DD-PBE0 on HSE06 geometries predicts that a defect pair of a F interstitial and a H interstitial (Fᵢ–Hᵢ) in gallium nitride (GaN) (charge +1, spin 1/2, about C1 symmetry, nucleus: Ga with 4 N at 1.92 to 1.95 Å, 4.38 Å from the atom with the most spin) (remark: a lower, rearranged state exists) has a CQ(⁶⁹Ga) of 5.04 MHz and a Voronoi spin population of the atom of 0.003 electrons.